DFT results

Calculations on the (011̄5) surface of MgSbTe₃ [R3m, No. 160] with DFT-r2SCAN yield a surface formation energy of 0.07 J/m^2.

With DFT-r2SCAN, we obtain for the (021) surface of BeZnGa₂As₂Te₂ [P222₁, No. 17] a surface formation energy of 0.54 J/m^2.

Calculations on the (101̄2) surface of Ba₂HfTaO₆ [P3̄m1, No. 164] with DFT-r2SCAN yield a surface formation energy of 1.27 J/m^2.

With DFT-r2SCAN, we obtain for the (10-10) surface of Ba3Ca4H12Br2 [P-6] a surface formation energy of 0.40 J/m^2.

With DFT-r2SCAN, we obtain for the (011) surface of Tm₃Pt₂Ga₉ [Immm, No. 71] (remark: perhaps lowered by a distortion) a surface formation energy of 1.12 J/m^2.

Calculations on the (112) surface of BaCoGaGe2 [I4mm] with DFT-r2SCAN yield a surface formation energy of 0.77 J/m^2.

Calculations on the (202̄3) surface of ScTi₃N₂ [P6₃/mmc, No. 194] with DFT-r2SCAN yield a surface formation energy of 2.02 J/m^2.

Calculations on the (101̄4) surface of LuHf₂Os₆ [R3̄m, No. 166] with DFT-r2SCAN yield a surface formation energy of 2.72 J/m^2.

With r²SCAN+rVV10, we obtain for the (101) surface of KLiAgSbS₄ [I4̄, No. 82] a surface formation energy of 0.38 J/m^2.

With DFT-r2SCAN, we obtain for the (001) surface of SrY₄O₆ [Cmcm, No. 63] a surface formation energy of 0.92 J/m^2.

Calculations on the (10-14) surface of CoBO3 [R-3c] (no spin) with DFT-r2SCAN yield a surface formation energy of 1.29 J/m^2.

With DFT-r2SCAN, we obtain for the (110) surface of Sc₂NiRu [Fm3̄m, No. 225] a surface formation energy of 1.89 J/m^2.